DFT results

L10 FePt [P4/mmm, #123] (+1.5% (001) biaxial strain, out-of-plane dimension fixed) was studied in MEAM (force field), where its lowest Γ-point phonon frequency excluding acoustic modes (imaginary reported as negative) equals 164.8 cm^-1.